First-principles data

InF3 + SiCl(CH3)3 → InClF2 + SiF(CH3)3 (gas-phase ligand exchange) by transition-state theory with Eckart tunneling on ωB97M-V//ωB97X-D3(BJ) (remark: not checked against measurements; overstated, as the saddle lies below the reactants) -> log10 per-collision reaction probability (HPL, 100 °C) -0.1, log10 per-collision reaction probability (HPL, 200 °C) -0.6, log10 per-collision reaction probability (HPL, 300 °C) -1.3, log10 per-collision reaction probability (HPL, 400 °C) -1.9
reaction Rh(EtCp)(cod)* → Rh(cod)* + (EtCp)* on Rh(211) precovered with 7.9 NH per nm², 1.78 nm² cell, cod: 1,5-cyclooctadiene by harmonic transition-state theory on RPBE//rev-vdW-DF2 (remark: any barrier to entering the layer is left out; only an estimate, as no saddle converged; may be too fast, as any rise to the separated fragments isn't counted) -> log10(s_r) at 300 °C, with s_r the reactive sticking coefficient without blocking by the layer -34.9
CoCp(CO)2 adsorbed on fluorinated anatase TiO2(101), with 5.2 terminal F and 5.2 bridging F per nm², coverage 0.86 per nm², intact by r2SCAN+rVV10 (remark: the gap nearly closes, so it's sensitive to the cell and method) -> shortest Co-F bond length between adsorbate and surface 2.24 Å, largest change in d(Co–C) from the free to the adsorbed molecule 0.084 Å, largest change in C-C bond length on adsorption 0.037 Å, largest change in d(C–O) from the free to the adsorbed molecule -0.018 Å
titanium silicide Ti5Si3 [P6_3/mcm, No. 193], V_Si–N complex, N next to 4 Ti by DFT (r2SCAN) (remark: rough, from a coarse k-mesh) -> Ω_rel -8.8 Å^3
periodic (111) heterostructure of alternating BaTiO3 and BaSnO3 perovskite layers, 2 and 2 cation planes in turn, stress-free, space group R-3m, pseudocubic axes a ≤ b ≤ c by DFT-PBEsol (remark: the same calculation in r2SCAN+rVV10 missed its lab check) -> soft-mode wavenumber along a 37 1/cm, b-axis soft-mode frequency 37 1/cm, c-axis soft-mode frequency 37 1/cm, ratio of the soft-mode dielectric strength to the ionic permittivity along a 0.94, soft-mode fraction of the ionic dielectric constant along b 0.94, fractional soft-mode contribution to ε_ion along c 0.94
one H atom on suspended monolayer hexagonal BN with a single B vacancy, its 3 rim atoms substituted with O, where it lands by r2SCAN+rVV10 (remark: within the noise) -> highest harmonic normal-mode frequency of the guest with all host atoms fixed 150 1/cm, harmonic wavenumber of the guest with the sheet held still (2nd highest mode, negative if imaginary) -79 cm-1, frozen-sheet harmonic wavenumber, 3rd highest guest mode, signed (negative for imaginary) -152 1/cm
gas-phase ligand exchange Hf(N(CH3)2)3Cp + Si2H6 → HfH(N(CH3)2)2Cp + CH3N(CH3)SiH2SiH3 by transition-state theory with Eckart tunneling on PW6B95-D3(BJ)//ωB97X-D3(BJ) (remark: not checked against measurements) -> log10 k at 100 °C (high-pressure limit, k in cm³ molecule⁻¹ s⁻¹) -19.4, log10 k at 200 °C (high-pressure limit, k in cm³ molecule⁻¹ s⁻¹) -18.7, log10 k at 300 °C (high-pressure limit, k in cm³ molecule⁻¹ s⁻¹) -18.2, log10 k at 400 °C (high-pressure limit, k in cm³ molecule⁻¹ s⁻¹) -17.8
gaseous BMe2(CH2SiMe3)⁺, doublet, cation of: dimethyl(trimethylsilylmethyl)borane by ωB97X-D3(BJ) -> B Hirshfeld charge 0.24 e, least positive methyl ligand charge (Hirshfeld) 0.04 e, highest Hirshfeld charge on any one methyl ligand 0.11 e, Hirshfeld charge on the trimethylsilylmethyl ligand 0.62 e, B Hirshfeld spin population 0.11, minimum Hirshfeld spin population of an individual coordinated methyl group 0.01